Calculated properties

- Ga3 Rh4 Zr1 (No. 166): BEEF-vdW (remark: doubtful: it includes the strain energy of another functional's geometry) formation energy from the elements -0.75 eV per atom